Computed values

Q: What does rev-vdW-DF2 give for the band of the twist of CH2 bonded to two C (mixed with the wag of CH2 bonded to two C; the higher in wavenumber of 2 such; one mode per cell) at the reacting site after the step Ru(chd)(CO)3 → Ru(chd)(CO)2* + CO (chd = 1,3-cyclohexadiene) on α-cristobalite SiO2(101) surface with 4.9 single silanol groups per nm² (cell area 1.6 nm²) (remark: such values missed their lab check in r2SCAN+rVV10; the product may have lower forms)?
A: The harmonic vibrational frequency is 1219 cm^-1.